Calculations on the reactant complex of the gas-phase protolysis SnCl4 + CH3C(O)OH → Sn(CH3C(O)O)Cl3 + HCl (singlet) with ωB97X-D3(BJ) yield a H–Cl separation for the bond created by the reaction of 2.17 Å and a MBO of the H–Cl bond that forms in the reaction of 0.12.

Calculations on the transition state of the gas-phase ligand exchange Mo(CH2CHCH2)Cp(CO)2 + AlH(CH3)2 → MoHCp(CO)2 + Al(CH2CHCH2)(CH3)2 (singlet pathway, elementary step 1 of 2) with ωB97X-D3(BJ) yield an absolute frequency of the imaginary mode of 346 1/cm, a d(Mo–Al) of the additional bond between the reactants of 3.14 Å, a MBO(Mo–Al) for the additional bond between reactants 1 and 2 of 0.17 and a sum of Hirshfeld atomic charges Σq over the fragment from reactant 1 of 0.29 e.